compound & symmetry & functional & calculated excess of the least direct gap over the band gap in GLLB-SC [eV] \\
\hline
Ba4As2Te & I-42d, tetragonal & GLLB-SC & 0.00 \\
LiCdZnInTe4 & I-4 & GLLB-SC & 0.00 \\
TeSe2 & Ama2 & GLLB-SC & 0.28 \\
chalcopyrite LiInTe2 & - & GLLB-SC & 0.00 \\
MgSb2S4 & Pnma, orthorhombic & GLLB-SC & 0.00 \\